[optB88-vdW on rev-vdW-DF2 geometries] bare Cu(111), ordered monolayer of the carboxylic acid C8H8O2 (R-COOH → RCOO* + ½ H2, R = benzyl), 5.21 molecules per nm², 2 per cell (remark: not checked against measurements): reaction energy per molecule (from the uncoated surface and the gas, negative if favourable) = -0.94 eV
[rev-vdW-DF2] Ti(0001) (clean surface), ordered monolayer of the carboxylic acid C9H18O2 (R-COOH → RCOO* + ½ H2, R = octyl), 5.39 molecules per square nanometre, with 2 in the computational cell (remark: not checked against measurements; r2SCAN+rVV10's magnetism here may be an artefact; a carboxylate has bent over, and binds through its carbon too; without spin, though the layer may be magnetic): reaction energy per molecule (from the uncoated surface and the gas, negative if favourable) = -5.12 eV, reaction energy per area (from the uncoated surface and the gas, negative if favourable) = -27.6 eV/nm²
[rev-vdW-DF2] pristine (110) face of RuAl, ordered monolayer of the alkyne C20H38 (R-C≡CH → RCC* + ½ H2, R = octadecyl), 5.32 molecules per square nanometre, with 2 in the computational cell (remark: not checked against measurements; r2SCAN+rVV10's magnetism here may be an artefact): reaction energy per molecule (from the uncoated surface and the gas, negative if favourable) = -3.53 eV, reaction energy per area (from the uncoated surface and the gas, negative if favourable) = -18.8 eV/nm², work function of the uncoated surface = 4.96 eV
[rev-vdW-DF2] pristine (100) face of TiN, ordered monolayer of the thiol C12H23F3S (R-SH → RS* + ½ H2, R = 12,12,12-trifluorododecyl), 4.48 molecules per square nanometre, with 2 in the computational cell (remark: not checked against measurements): reaction energy per molecule (from the uncoated surface and the gas, negative if favourable) = -2.13 eV, reaction energy per area (from the uncoated surface and the gas, negative if favourable) = -9.5 eV/nm², work function of the uncoated surface = 3.19 eV
[r²SCAN+rVV10 on rev-vdW-DF2 geometries] Rh(111) (clean surface), ordered monolayer of the thiol C11H24OS (R-SH → RS* + ½ H2, R = 11-hydroxyundecyl), 4.02 molecules per square nanometre, with 1 in the computational cell (remark: not checked against measurements): reaction energy per molecule (from the uncoated surface and the gas, negative if favourable) = -3.19 eV, work function of the uncoated surface = 5.24 eV
[optB88-vdW on rev-vdW-DF2 geometries] bare CoSi2(111), ending in a Si-Co-Si trilayer, ordered monolayer of the amine C10H6F17N (R-NH2 → RNH2*, R = 1H,1H,2H,2H-perfluorodecyl), 2.34 molecules per nm², 2 per cell (remark: not checked against measurements): reaction energy per molecule (from the uncoated surface and the gas, negative if favourable) = -2.01 eV
[rev-vdW-DF2] pristine (0001) surface of hexagonal La₂O₃, ordered monolayer of the carboxylic acid C5H10O2 (R-COOH → RCOO* + H*, R = butyl, H* on a surface anion), 4.99 molecules per square nanometre, with 2 in the computational cell (remark: not checked against measurements; includes a rearrangement of the surface): reaction energy per molecule (from the uncoated surface and the gas, negative if favourable) = -2.04 eV, reaction energy per area (from the uncoated surface and the gas, negative if favourable) = -10.2 eV/nm²
[rev-vdW-DF2] Ru(101̄0) (clean surface), ordered monolayer of the thiol C12H26S (R-SH → RS* + ½ H2, R = dodecyl), 4.36 molecules per square nanometre, with 1 in the computational cell (remark: not checked against measurements): reaction energy per molecule (from the uncoated surface and the gas, negative if favourable) = -3.35 eV, reaction energy per area (from the uncoated surface and the gas, negative if favourable) = -14.6 eV/nm², work function of the uncoated surface = 5.04 eV